optB88-vdW//rev-vdW-DF2 predicts that the elementary step RhH(CO)4* + O* → RhH(CO)3* + CO2* on Rh(111) (remark: this method puts whole depositions too far uphill; a bond is so stretched that an adsorbate may be little more than its pieces) has a reaction energy (each species adsorbed separately) of -0.21 eV.
r2SCAN gives hexagonal SrPtSb (#187) (r2SCAN structure) (remark: without dispersion, so weakly bound layers or chains may lie too far apart) a ballistic conductance per area (across the (0001) plane) of 0.257 ×10¹⁵ S/m², a ballistic conductance per area (across the (10-10) plane) of 0.498 ×10¹⁵ S/m², a ballistic conductance per area (across the (11-20) plane) of 0.520 ×10¹⁵ S/m² and a ballistic conductance per area (across the (10-11) plane) of 0.448 ×10¹⁵ S/m².
r2SCAN+rVV10//rev-vdW-DF2 gives hydrogen transfer from adsorbed SiH2N(C(CH3)(NCH3))(CH3) to the Cu(111) surface leaving adsorbed SiHN(C(CH3)(NCH3))(CH3) (remark: the same calculation in rev-vdW-DF2 missed its lab check) an activation barrier from the adsorbed reactant of 0.48 eV.
r2SCAN on HSE06 geometries predicts that Zn on Al's site in alpha-Al2O3 (R-3c) (charge +1, spin 1, about C3 symmetry, nucleus: O with 3 Al at 1.85 to 1.96 Å and 1 Zn at 1.93 Å, 2.71 Å from the atom with the most spin, mean of 3 alike) has a quadrupole coupling eQVzz/h of ¹⁷O of -4.21 MHz and a net spin on the atom (in its Voronoi cell) of 0.159 electrons.
r2SCAN predicts that cleavage along the (110) plane of cubic nickel monoaluminide (#221) (cut between atomic planes 2.02 Å apart, with Ni and Al outermost on both sides) (remark: not checked against measurements) has a relaxed work of separation (both faces together, in the 1×1 cell) of 3.57 J/m², a rigid work of separation (both faces together, unrelaxed) of 3.74 J/m², a peak traction (in rigid separation) of 27.9 GPa, an opening at the peak traction of 0.52 Å and a rigid work of separation per broken bond of 0.34 eV.
PBEsol + Kubo-Greenwood predicts that a random distribution of silicon vacancies in cubic trimolybdenum silicide (#223) (3.1 per 100 lattice sites, or 12% of the Si sites, atoms at rest, averaged over directions) (remark: not checked against measurements; the extrapolation to zero broadening is over 20% unsure) has a residual resistivity of 27.6 μΩ cm and a residual resistivity per defect concentration of 8.8 μΩ cm per % of sites.
detailed balance with unit sticking on optB88-vdW//rev-vdW-DF2 gives Al(Me-amd)(CH3)2 adsorbed on Al-terminated RuAl(100) (Me-amd: N,N'-dimethylacetamidinate) (remark: the same calculation in rev-vdW-DF2 missed its lab check on binding energies) a log10 of the desorption rate constant in s⁻¹ (200 °C) of 2.5, a log10 of the desorption rate constant in s⁻¹ (300 °C) of 6.0 and a log10 of the desorption rate constant in s⁻¹ (400 °C) of 8.5.
HSE06 on r2SCAN+rVV10 geometries gives wurtzite ZnO doped with 25% Be on the cation sites (stress-free, one quasi-random Zn36Be12O48 cell, lowest unconstrained path found for polarization reversal in 48 formula units) (remark: not checked against measurements) a switching barrier of 38.3 meV per formula unit.
one-shot HSE06 on r2SCAN+rVV10 orbitals and geometries gives a slab model of the monoclinic ZrO2 (010) surface (P21/c, free-standing, 6 cation layers) (with 1 × (O added as a peroxide) on each face per 27 Å² cell) (remark: not checked against measurements) a surface energy (mean of both faces, relative to the crystal and free O2 at 0 K) of 1.35 J/m², an energy relative to the bulk monoclinic (P21/c) phase and free O2 at 0 K of 375.7 meV per cation, an energy change from the bare film (per O added as a peroxide, taking up O2, negative if favorable) of 0.088 eV and a change in ionisation energy from the bare film (from the bulk band edge, mean of both faces) of 0.02 eV.
DD-r2SCAN predicts that a vacancy of Si in diamond cubic Si (Fd-3m) (net spin 0 μB at charge 0 and 1 μB at charge -1) (remark: the spin is unsure) has a mass-weighted displacement ΔQ between the charge states (0/-1) of 2.70 amu^½ Å and a largest displacement of an atom between the charge states (0/-1) of 0.20 Å.
r2SCAN with HSE06 band edges predicts that the point defect Zr_Sc in cubic scandium oxide (#206) (on the 8a site with 6 O neighbours at a mean 2.12 Å) (remark: this method missed its lab check) has a highest stable charge of 1 e and a lowest stable charge of -1 e.
ωB97M-V//ωB97X-D3(BJ) gives the initial complex formed between Co(CO)2(NO) and HCl in the gas phase before the oxidative-addition step that yields CoHCl(CO)2(NO) (singlet) (remark: not checked against measurements; spin-contaminated) an enthalpy at 298 K relative to the separated reactants of -4.3 kJ/mol.
ωB97M(2) with measured sublimation enthalpies and rev-vdW-DF2's formation energy of the solid gives the reaction 2 Ni(tmeda)Cl2(g) + 4 SiHCl3(g) → Ni2Si(s) + 2 tmeda(g) + 3 SiCl4(g) + 4 HCl(g) (tmeda: tetramethylethylenediamine) (remark: the same calculation in ωB97M-V missed its lab check) a reaction enthalpy at 298 K of 1.23 eV.
LDA predicts that wurtzite AlN with B on 4.17% of the cation sites (stress-free, one quasi-random Al46B2N48 cell) has a static permittivity perpendicular to c (at fixed strain) of 8.24 and a static permittivity along c (at fixed strain) of 9.67.
r2SCAN+rVV10 gives the reaction Hf(NMe2)4 → Hf(NMe2)3* + NMe2* (Hf(NMe2)4 = tetrakis(dimethylamido)hafnium) at a full inhibitor layer of ethanol (bound by EtOH → C2H5O* + ½ H2; 6.7 per nm²), less one molecule per cell, on clean W(110) surface (1.48 nm² cell) (remark: not checked against measurements; from a constrained structure, not a true saddle; the reference layer relaxed to a lower form) a transition-state energy (relative to the separated reactants) of 2.21 eV, an activation barrier (from the adsorbed state) of 2.92 eV and a shift of the transition-state energy by the inhibitor (inhibited less uninhibited surface, each at its best site) of 5.79 eV.
r2SCAN+rVV10 gives SiF4 adsorbed on 4H-SiC(0001), with one H on each top Si atom (coverage 1.02 per nm², intact) a shortest nonbonded distance from adsorbate Si to surface H of 2.83 Å and a largest change in Si-F bond length on adsorption of 0.001 Å.
ωB97M-V//ωB97X-D3(BJ) predicts that the gas-phase dissociation MePO3H2⁺ → PO(OH)2 + CH3⁺ (parent molecule: methylphosphonic acid) (remark: not checked against measurements) has a dissociation energy at 0 K of 3.63 eV.
HSE06 on r2SCAN geometries gives an O atom (neighbours Ga at 1.81 Å (which has 4 O), Ga at 1.82 Å (3 O), Zn at 1.99 Å (5 O); 2.82 Å from the defect) at an O vacancy (charge +1; the missing O was bonded to 2 Ga and 1 Zn; nearest metals Ga at 1.8 Å, Ga at 1.9 Å, Zn at 2.7 Å, Ga at 3.5 Å and Zn at 3.6 Å) in a-InGaZnO (In:Ga:Zn = 1:3:2) (remark: not checked against measurements; a learned potential made the glass; this form is never the stable one in HSE06) an isotropic ¹⁷O hyperfine coupling of -29.3 MHz, a principal ¹⁷O hyperfine value (smallest in size) of -17.1 MHz, a principal ¹⁷O hyperfine value (middle in size) of -17.2 MHz and a principal ¹⁷O hyperfine value (largest in size) of -53.7 MHz.
r2SCAN+rVV10 predicts that substitutional defect Al_Mo in an unsupported 2H-MoTe2 sheet one monolayer thick (remark: not checked against measurements) has a formation energy when neutral (from fcc Al and bcc Mo) of 2.16 eV.
PBEsol gives wurtzite Al0.67Sc0.33N doped with O (6.25% of anion sites), charge-compensated by cation vacancies (2.08% of cation sites) (stress-free, one quasi-random Al31Sc16N45O3 cell) (remark: the same calculation in r2SCAN+rVV10 missed its lab check) an electromechanical coupling kt² of 22.5 %.
scalar-relativistic r2SCAN predicts that the isolated neutral Hf–Hf diatomic system (lowest electronic state found) has a highest occupied orbital energy (1.5 Å apart) of -3.41 eV, a highest occupied orbital energy (1.6 Å apart) of -3.04 eV, a highest occupied orbital energy (1.8 Å apart) of -3.27 eV, a highest occupied orbital energy (2 Å apart) of -3.36 eV and a highest occupied orbital energy (2.2 Å apart) of -3.69 eV.
r2SCAN ΔSCF on r2SCAN+rVV10 geometries predicts that a C atom (bonded to 3 C and Sr; one of 10 alike) of gaseous bis(pentamethylcyclopentadienyl)strontium (Sr(C5Me5)2) (isolated molecule) (remark: its lab check passed, but lacked some of these elements) has a core-level C 1s binding energy (from the vacuum level, calibrated to one measured line) of 288.78 eV, a core-level C 1s binding-energy shift (relative to C bonded to 4 H in gaseous CH4) of -2.06 eV, an initial-state part of the C 1s shift (relative to C bonded to 4 H in gaseous CH4) of -0.12 eV and a final-state (screening) part of the C 1s shift (relative to C bonded to 4 H in gaseous CH4) of -1.94 eV.
transition-state theory on ωB97M(2)//PBE0-D3(BJ) with Lindemann falloff gives the gas-phase reaction Al(CH3)2Cp → Al(cyclo[CCHCHCHCH])(CH3) + CH4 (remark: the same calculation in ωB97M-V missed its lab check on main-group rates) a log10 of the rate constant in s⁻¹ (300 °C, in 100 Pa of N2) of -13.4.
RPBE on r2SCAN geometries predicts that Co impurity in hexagonal niobium nitride (#187) (rich limits set by the pure elements or spontaneous vacancies, ignoring other compounds) (remark: the same calculation in r2SCAN missed its lab check) has an equilibrium activation energy of diffusion by Nb vacancies, from its most stable site (Nb-rich) of 4.93 eV and an equilibrium activation energy of diffusion by Nb vacancies, from its most stable site (N-rich) of 3.02 eV.
rev-vdW-DF2 predicts that the reaction MoO2Br2(g) + H2O(g) → Mo(s) + 3/2 O2(g) + 2 HBr(g) (remark: this method missed its lab check, putting depositions too far uphill) has an electronic reaction energy of 7.91 eV, a reaction free energy with each gas at 1 bar (200 °C) of 6.78 eV, a reaction free energy with each gas at 1 bar (300 °C) of 6.60 eV and a reaction free energy with each gas at 1 bar (400 °C) of 6.41 eV.
HSE06 predicts that the point defect Ni_Ga in zinc blende gallium arsenide (#216) (remark: spin-orbit coupling matters here, and is left out; may be too deep; less sure for a partly filled d or f shell; a charge may not be stable; this method missed its lab check) has a transition level above valence band (-1/-2) of 1.26 eV and a transition level below conduction band (-1/-2) of 0.09 eV. When GaAs (F-43m) is measured, the defect level above the valence band is 0.2 eV (for Ni, acceptor, Ni2+/Ni3+ level, Ga site, Hall effect and photoionization) and the defect level below the conduction band is 0.4 eV (for Ni, double acceptor, Ni+/Ni2+ level, Ga site, Hall effect and photoionization).
ωB97M-V//PBE0-D3(BJ) predicts that the gas-phase reaction SnMe3(dmae) → SnMe3 + dmae (dmae: 2-dimethylaminoethoxo) (remark: not checked against measurements) has a bond dissociation enthalpy at 298 K of 353.4 kJ/mol, a Gibbs energy of reaction at 298 K and 1 bar of 294 kJ/mol, a Gibbs energy of reaction at 500 K and 1 bar of 252 kJ/mol and a Gibbs energy of reaction at 700 K and 1 bar of 211 kJ/mol.
RPBE//rev-vdW-DF2 gives the CH3O(ads) layer on ScSi(010) (Sc/Si-term., c < a < b) (1.16 nm² cell) (remark: not checked against measurements; the surface itself rearranges; the program warned about an electronic state; may be far too high, as forms that rebuild the surface were set aside) a mean formation energy per adsorbate (10.3 per nm², against CH4(g), H2O(g) and H2(g)) of 0.62 eV and a mean formation energy per adsorbate (12.0 per nm², against CH4(g), H2O(g) and H2(g)) of 0.99 eV.
PBEsol on rescaled r2SCAN geometries (VASP) predicts that copper on an aluminum site at an antiphase domain boundary lying on (111) in cubic scandium trialuminide (#221) (with a shift of 1/2[1-10], relative to its site in the bulk) (remark: not checked against measurements) has a site energy (1.1 Å from the fault's middle, beside 8 Al and 4 Sc) of 0.265 eV and a site energy (1.1 Å from the fault's middle, beside 9 Al and 3 Sc) of 0.158 eV.
LDA gives antipolar orthorhombic (Pbca) Hf0.5Zr0.5O2 (clamped to the polar phase's (111) plane at +3% biaxial strain, in its own lowest orientation, one quasi-random Hf16Zr16O64 cell) (remark: not checked against measurements) a shortest edge of the pseudocubic cell of 5.046 Å, a middle edge of the pseudocubic cell of 5.071 Å and a longest edge of the pseudocubic cell of 5.256 Å.
r2SCAN ΔSCF on r2SCAN+rVV10 geometries predicts that an N atom (bonded to 2 C and Hf; accepting an H bond from O; one of 2 alike) of intact adsorbed Hf(NMe2)4 on amorphous InGaZnO4 surface with OH at an areal density of 6.9 nm⁻² (coverage 0.86 per nm²) (remark: not checked against measurements; one small patch, and a learned potential made the glass; the surface is metastable, as it has a lower form) has a core-level N 1s binding-energy shift (relative to N bonded to 2 C and Hf in gaseous Hf(NMe2)4) of -0.46 eV, an initial-state part of the N 1s shift (relative to N bonded to 2 C and Hf in gaseous Hf(NMe2)4) of 0.59 eV and a final-state (screening) part of the N 1s shift (relative to N bonded to 2 C and Hf in gaseous Hf(NMe2)4) of -1.05 eV.
RPBE-D3//r2SCAN+rVV10 predicts that MnCp2 adsorbed on α-cristobalite SiO2(101) with 4.9 single silanols per nm² (coverage 0.61 per nm², intact) (remark: the same calculation in r2SCAN+rVV10 missed its lab check) has an adsorption energy (negative if bound) of -0.80 eV.